formula	space group	system	functional	remark	result
zinc blende SiGe	-	-	LDA	-	average volume per atom 20.6 A^3/atom
Cd12S9TeSe2	P31m	-	Stillinger-Weber (force field)	-	incompressibility 58 GPa
α-PbO2-type GeO2	Pbcn	(001) surface, 4.8 Å film	PBE	-	ionization potential (IP) 7.70 eV
SiSe$_2$ (110)	#122	thickness t = 8.0 Å	PET-OMat-S (machine-learned potential)	-	surface energy per unit area 0.44 J/m2
Na$_2$AlGaF$_8$	#38	-	r2SCAN	-	average distance from Ga to its 6 nearest neighbors 1.881 angstrom
HfTiO4	Pc	(010) surface, 9.8 Å film	LDA	-	conduction band minimum below the vacuum level 4.36 eV
Mg$_3$ZnO$_4$	#221	lithium on the zinc site, sublattice concentration 1/4	r2SCAN	-	substitution energy E$_{sub}$ -0.03 eV
Zr$_4$Co$_7$Ge$_6$	#229	tantalum on the zirconium site, sublattice concentration 1/8	rev-vdW-DF2	doubtful: it includes the strain energy of another functional's geometry	substitution energy E$_{sub}$ 1.45 eV
VReS₄	-	2D sheet	PBEsol	-	formation energy -0.90 eV atom⁻¹
AuCu$_3$	#187	-	PBEsol	-	cell length a 2.686 angstrom; lattice constant c 8.430 angstrom
hafnium niobium oxide HfNbO₄	P4/mmm, #123	(101) surface plane, 11.6 Å thick film	PET-OMat-S (machine-learned potential)	-	surface energy per unit area 0.86 J/m2
W$_2$SSe$_3$	#156	neutral selenium-on-sulfur antisite defect, 24 atoms per supercell	HSEsol	-	computed largest energy gap near the Fermi level 1.332 eV; computed HOMO-LUMO energy gap ΔE$_{HL}$ 1.332 eV
WMoO2S2	P-6m2	-	PBE+D3(BJ)	-	cell length a 2.971 angstrom; lattice constant c 11.25 angstrom
β-GeTe (100)	-	thickness t = 6.0 Å	PBEsol	doubtful: the cells may differ in a second way, such as a distortion that only some of them made, so their differences needn't come from the stated change	ionization potential (IP) 4.02 eV
CsKSe	#216	-	PBEsol	-	isotropic Poisson ratio (VRH) 0.349; longitudinal wave velocity of the polycrystalline aggregate 2.619 km s⁻¹; S-wave velocity of the polycrystalline material 1.263 km s⁻¹; θ$_D$^el 120.9 K
Mo	-	manganese at a substitutional site, sublattice concentration 1/32	PET-OMat-S (machine-learned potential)	-	substitution energy E$_{sub}$ 0.49 eV